compound	symmetry	functional	largest unsigned sphere-projected magnetic moment among cobalt sites [Bohr magnetons]	largest unsigned sphere-projected magnetic moment among nickel sites [Bohr magnetons]
NiCo2Ti3(PO4)6	R3	HSE06	2.70	1.74